DFT (r2SCAN) gives the oxygen vacancy (V_O) with adjacent aluminum-for-hafnium substitution (2 Al for 2 Hf) near the interface of amorphous In₂O₃ with amorphous HfO₂ (z = 0.0 Å into amorphous HfO₂, with z = 0 at interface 1) (remark: one site in one model; a metastable level in HSE06; the defect moves or rebonds away from this site; a nearby site is lower; a lower state of another sort isn't counted; the same calculation in HSE06 missed its lab check) an E_t − E_v (+1/0), a-In₂O₃ of 0.66 eV.